Crystal & System & Functional & Remark & Result \\
\hline
cyclopentadiene (C5H6) on the mixed Al/Sc termination of Al3Sc(111) & - & r2SCAN+rVV10//rev-vdW-DF2 & the same calculation in rev-vdW-DF2 missed its lab check & adsorption energy, with more negative values meaning stronger binding -1.31 eV; formation energy with CH4(g) and H2(g) as reference states 5.45 eV \\
VOCl3 adsorbed on α-cristobalite SiO2(101) with 4.9 single silanols per nm² & coverage 0.61 per nm², intact & r2SCAN+rVV10 & this method missed its lab check & E_ad (negative values indicate attraction to the surface) -0.53 eV \\
PH3 adsorbed on chlorinated monoclinic HfO2(-111), with 2.3 terminal Cl and 6.9 bridging Cl per nm² & coverage 0.76 per nm², intact & HSE06-D3//r2SCAN+rVV10 & not checked against measurements & E_ad (negative values indicate attraction to the surface) -0.32 eV \\
HfI4/β-Si3N4(0001) with 6.0 NH2 and 6.0 NH per nm² & coverage 0.67 per nm², intact & rev-vdW-DF2//r2SCAN+rVV10 & not checked against measurements & E_ad (negative values indicate attraction to the surface) -0.98 eV \\
BuSH adsorbed on diamond(100)-(2×1), with one H on each dimer atom & coverage 0.99 per nm², intact & ωB97M-V//r2SCAN+rVV10 & not checked against measurements & E_ad (negative values indicate attraction to the surface) -0.56 eV \\
Ta(NMe2)5 adsorbed on bare Si(100), with buckled dimers (p(2×2)) & coverage 0.85 per nm², intact & r2SCAN+rVV10 & this method missed its lab check; partly dissociated, with a bond stretched by over 18%; at best metastable, as a reacted form is lower in r2SCAN+rVV10 & E_ad (negative values indicate attraction to the surface) -2.20 eV \\
HfCl4/AlN(0001) with NH2 and NH3 on the top-layer Al atoms in a 3:1 ratio & coverage 1.00 per nm², intact & rev-vdW-DF2//r2SCAN+rVV10 & not checked against measurements; the slab has an unscreened polarization field & E_ad (negative values indicate attraction to the surface) -1.30 eV \\
cyclo[CH(SiI3)CHCHCHCH]* on Si-terminated tetragonal MoSi2(112) & - & optB88-vdW//rev-vdW-DF2 & the same calculation in rev-vdW-DF2 missed its lab check & adsorption energy, with more negative values meaning stronger binding -2.23 eV; formation energy relative to HI(g), SiH4(g), CH4(g) and H2(g) 1.48 eV \\
CH3 adsorption complex on OH-covered amorphous Al2O3, with 7.2 OH groups/nm² & coverage 0.90 per nm², intact & rev-vdW-DF2//r2SCAN+rVV10 & not checked against measurements; one small patch, and a learned potential made the glass; the surface is metastable, as it has a lower form & E_ad (negative values indicate attraction to the surface) -0.33 eV \\
ZrCp(NMe2)3 adsorbed on bare C54-TiSi2(001) & coverage 0.64 per nm², intact & r2SCAN+rVV10 & not checked against measurements; the thin slab distorts; the surface is metastable, as it has a lower form; at best metastable, as a reacted form is lower in r2SCAN+rVV10 & E_ad (negative values indicate attraction to the surface) -2.49 eV \\
GaMe3 adsorbed on hydroxylated anatase TiO2(001), with 4.7 terminal OH per nm² & coverage 0.78 per nm², intact & RPA@PBEsol//r2SCAN+rVV10 & not checked against measurements; the real surface's reconstruction is left out & E_ad (negative values indicate attraction to the surface) -0.78 eV \\
Ru(10-11) with adsorbed CH3C(CH2)OH & - & RPBE//rev-vdW-DF2 & the same calculation in rev-vdW-DF2 missed its lab check & adsorption energy, with more negative values meaning stronger binding -0.50 eV; E_f [CH4(g)/H2O(g)/H2(g) reference] 3.22 eV \\
atomic Cl on Cl-precovered Mo(110) (7.1 Cl/nm²) & 1.12 nm² cell & optB88-vdW//rev-vdW-DF2 & the same calculation in rev-vdW-DF2 missed its lab check on clean surfaces; the layer rearranges into a higher form than its reference, and a lower one may exist & adsorption energy, with more negative values meaning stronger binding -3.44 eV; adsorption energy penalty vs. the clean surface (positive = weaker binding) 0.93 eV \\
C2H6 adsorbed on OH-terminated 4H-SiC(0001), with one OH on each top Si atom & coverage 1.02 per nm², intact & ωB97M-V//r2SCAN+rVV10 & not checked against measurements; an idealized termination & E_ad (negative values indicate attraction to the surface) -0.22 eV \\
RuCp2 adsorbed on fluorinated bixbyite Y2O3(111), with 3.1 bridging F per nm² & coverage 0.52 per nm², intact & HSE06-D3//r2SCAN+rVV10 & not checked against measurements & E_ad (negative values indicate attraction to the surface) -1.36 eV \\
Al(NMe2)3 adsorbed on bare NiAl(110) & coverage 1.08 per nm², intact & vdW-DF2 & the same calculation in r2SCAN+rVV10 missed its lab check; counts from the monomer, though the vapour can be largely dimers & E_ad (negative values indicate attraction to the surface) -1.63 eV \\
cyclo[CH2CH2CH2CH2CHCH](ads) on RuAl(100), Al-terminated & - & rev-vdW-DF2 & this method missed its lab check & adsorption energy, with more negative values meaning stronger binding -0.84 eV; formation energy with CH4(g) and H2(g) as reference states 4.38 eV \\
TaI4 adsorbate on TaSi2(10-12), Si-terminated & - & RPBE//rev-vdW-DF2 & the same calculation in rev-vdW-DF2 missed its lab check & adsorption energy, with more negative values meaning stronger binding -1.95 eV; formation energy (reference species: Ta(s), HI(g), H2(g)) -4.12 eV \\
BuOH adsorbed on Si0.5Ge0.5(100)-(2×1), with one H on each dimer atom & coverage 0.82 per nm², intact & r2SCAN+rVV10 & not checked against measurements; one random arrangement of the alloy & E_ad (negative values indicate attraction to the surface) -0.43 eV \\
HNMe2 adsorbed on bare In0.5Ga0.5As(110) & coverage 0.69 per nm², intact & r2SCAN+rVV10 & this method missed its lab check; the alloy is an ordered stand-in & E_ad (negative values indicate attraction to the surface) -1.46 eV \\
SiH2Cl2 adsorbed on bare monoclinic ZrO2(-111) & coverage 0.75 per nm², intact & rev-vdW-DF2//r2SCAN+rVV10 & not checked against measurements; at best metastable, as a reacted form is lower in r2SCAN+rVV10 & E_ad (negative values indicate attraction to the surface) -1.21 eV \\
W(CO)6 adsorbed on bare Ge(100), with buckled dimers (p(2×2)) & coverage 0.78 per nm², intact & rev-vdW-DF2//r2SCAN+rVV10 & the same calculation in r2SCAN+rVV10 missed its lab check; at best metastable, as a reacted form is lower in r2SCAN+rVV10 & E_ad (negative values indicate attraction to the surface) -0.41 eV \\
AlMe2Cl adsorbed on hydroxylated MgO(111), with 13.1 bridging OH per nm² & coverage 1.09 per nm², intact & RPBE-D3//r2SCAN+rVV10 & not checked against measurements; counts from the monomer, though the vapour can be largely dimers & E_ad (negative values indicate attraction to the surface) -2.08 eV \\
atomic Cl adsorbed on Ir(111) precovered with 9.7 O per nm² & 1.03 nm² cell & optB88-vdW//rev-vdW-DF2 & the same calculation in rev-vdW-DF2 missed its lab check on clean surfaces; the layer rearranges into a higher form than its reference, and a lower one may exist; the search may have missed a lower arrangement of the layer & adsorption energy, with more negative values meaning stronger binding -2.38 eV; adsorption energy penalty vs. the clean surface (positive = weaker binding) 0.74 eV \\